DFT results

compound	symmetry	system	method	result	measured
MoTe₂	-	2D sheet	DFT-PBEsol	unit-cell parameter a 3.491 Å; avg. NN distance rNN 2.706 Å; thickness between the outermost atoms 3.612 Å	-
monoclinic Pb₂P₂O₇	P2₁/c	under biaxial strain of +1.5% in the (001) plane	DFT-PBEsol	unit-cell parameter a 5.196 Å; lattice constant b 10.31 Å; length of lattice vector c 7.128 Å; D_calc 5.570 g cm⁻³; avg. NN distance rNN 1.663 Å; shortest P–X distance (X in the first shell) 1.518 Å	unstrained Pb2P2O7 (P-1): density = 6.52 g/cm³